Simulation summary

With PET-OMat-S+D3(BJ) (machine-learned potential), we obtain for Al2AsGaInP3 (space group No. 6) an energy relative to the composition-weighted average of Ga2Al2P3As and In2Al2P3As in their Pm forms of 1.421 meV per atom.